r2SCAN-D4//PBE0-D3(BJ) run on gas-phase reaction TaCp(CO)4 → TaCp(CO)3 + CO (remark: not checked against measurements; a ground state's spin is unsure) finished: ΔH_298K of reaction = 230.8 kJ/mol